Calculated properties

Task: estimate the PET-OMAD-S (machine-learned potential) result for Zr at the Hf position (8-fold site) in hexagonal Hf5In3 (P6_3/mcm, No. 193) (1 in 20).
Answer: ΔE_sub -0.23 eV

Q: What does MACE-MPA-0 (machine-learned potential) give for Ru at the Ge position in ilmenite-type MgGeO3 (R-3, No. 148) (1 in 8)?
A: The ΔE_sub is 2.82 eV.